First-principles data

Task: estimate the DFT (PBEsol) result for the band of the bend of OH bonded to Si (the higher in wavenumber of 2 such; one mode per cell) at the reacting site before the step O-Ru(C5H5)* + HCOOH → O-Ru(O2CH)* + CpH (earlier: RuCp2 binds at O-H and loses Cp as CpH) on hydroxylated (101) face of α-cristobalite SiO2 with 4.9 OH nm⁻² present as single silanols (1.6 nm² surface cell) (remark: not checked against measurements; rough, from few k-points).
Answer: IR intensity per cell summed over both in-plane directions 19 km/mol